Simulation summary

## (10-11)-oriented Hf3Sc2N4 surface [P-3m1, trigonal], 5.4 Å slab
r²SCAN results
average nearest-neighbour interatomic distance: 2.097 angstrom
film thickness (nucleus to nucleus): 4.466 angstrom
shortest nearest-neighbor distance: 2.003 angstrom

## C11b AlCr2, Ni at the Al position, with 20% nickel
GAM results
DOS near EF (about ±0.4 eV): 0.978 states/eV per atom

## Ti2MgO4 [R3m, rhombohedral], N at the O position (site 4 of 4), substituted fraction x = 1/16
LDA results
DOS near EF (about ±0.4 eV): 0.444 states/eV per atom

## RbNa2NiO2 [I4/mmm], (100) surface, 4.6 Å film
GGA-PBEsol results
specific surface energy: 0.38 J/m2

## NpBr3 (neptunium tribromide) [P63/m, hexagonal], (0001)-oriented surface, 6.5 Å slab
HSE06 results
theoretical band-gap energy: 3.02 eV

## ZnIn2Se3S [Cm]
PET-OMat-S (machine-learned potential) results
shear sound speed (polycrystalline): 1.993 km s⁻¹
θD from the mean sound velocity: 218.9 K

## W2Se3Te [P3m1, trigonal]
HSE06 results
theoretical widest DOS gap near the Fermi level EF: 1.051 eV
theoretical HOMO-LUMO energy gap ΔEHL: 1.051 eV

## CoNiB [Fdd2], (010) surface, 9.2 Å film
HSE06 results
DOS near EF (about ±0.2 eV): 0.407 states/eV per atom

## Y2ZnMnO6 [C2/m]
r2SCAN+rVV10 results
largest on-site spin moment: 2.621 Bohr magnetons

## Sr2TiCrO6 [Fm-3m], S substituting for O, 1 in 24
r²SCAN results
DOS near EF (about ±0.4 eV): 0.183 states/eV per atom
electron spin polarization in an energy window around EF: 98.88 %
total spin moment ms of the cell: 8 Bohr magnetons
largest on-site spin moment: 1.915 Bohr magnetons

## inverse spinel cobalt orthotitanate [Imma, orthorhombic], neutral O-site vacancy (next to 3 Co and 1 Ti), 28-atom simulation cell
GW (G0W0 from r2SCAN) results
remark: not the ground state
theoretical widest DOS gap near the Fermi level EF: 0.536 eV
theoretical HOMO-LUMO energy gap ΔEHL: 0.536 eV

## AuFe2Hf5 [I4/mcm, tetragonal], neutral Hf-site vacancy (14-fold site), 32-atom cell, chemical potentials of the pure elements
r2SCAN-L results
remark: doubtful: it includes the strain energy of another functional's geometry
defect formation energy: 1.99 eV

## Ba2Bi2S5 [C2/m], (110) surface, 9.7 Å film
HSE06 results
theoretical minimum direct band gap: 2.110 eV

## Co3Fe2Pt4Mn [P2/m, monoclinic]
GGA-PBEsol results
DOS near EF (about ±0.4 eV): 1.163 states/eV per atom
electron spin polarization in an energy window around EF: -42.53 %
largest on-site spin moment: 3.240 Bohr magnetons
enthalpy of mixing ΔH_mix from the P4/m end members MnPt4Co5 and MnPt4Fe5: 1.007 meV atom⁻¹

## zinc-blende lithium chloride, Zn at the Li position, substituted fraction x = 1/27
GGA-PBEsol results
energy of substitution: 3.82 eV

## Ga2Sn2Bi [P4/mbm]
PET-OMAD-S (machine-learned potential) results
E_form: 0.05 eV per atom